First-principles data

compound, case, measured, theory, electron effective mass [m_e]
cubic barium metatitanate, "+4.5% [001] uniaxial strain, lateral dimensions fixed", "unstrained BaTiO3 (phase not stated): electron mass 10 m_e (smallest effective mass, slightly oxygen-deficient)", WC, 0.61